Simulation summary

| Compound | Symmetry | Theory | Result |
|---|---|---|---|
| wurtz-stannite Li2CdGeS4 | - | r2SCAN | density 3.18 g/cm³; energy above competing phases -10 meV/atom; cohesive energy 3.49 eV/atom |
| Cu2CdSiSe4 | Pmn21 | r2SCAN, an upper bound | depth of the polar well 240.3 meV per atom |
| kesterite Cu2BeSnSe4 | - | r2SCAN | electronic permittivity by r2SCAN 10.91 |
| Nd2Cu2Hg | Cmmm | r2SCAN, with independent particles | film's extinction coefficient k at 365 nm 2.45; film's refractive index n at 365 nm 2.14 |